Calculations on orthorhombic LaSc3 [Imm2] with r2SCAN yield a reflectance (450 nm) of 62 %, a reflectance (550 nm) of 63 %, a reflectance (633 nm) of 62 % and a reflectance (650 nm) of 62 %.
Calculations on orthorhombic La3Cu2Ga [Cmmm] with r2SCAN yield a reflectance (450 nm) of 52 %, a reflectance (550 nm) of 58 %, a reflectance (633 nm) of 58 % and a reflectance (650 nm) of 58 %.
With r2SCAN, we obtain for orthorhombic Ta3WRu [Cmcm] a reflectance (450 nm) of 60 %, a reflectance (550 nm) of 61 %, a reflectance (633 nm) of 62 % and a reflectance (650 nm) of 61 %.
Calculations on tetragonal LaNi2Sb2 [P4/nmm] with r2SCAN yield a reflectance (450 nm) of 41 %, a reflectance (550 nm) of 48 %, a reflectance (633 nm) of 50 % and a reflectance (650 nm) of 50 %.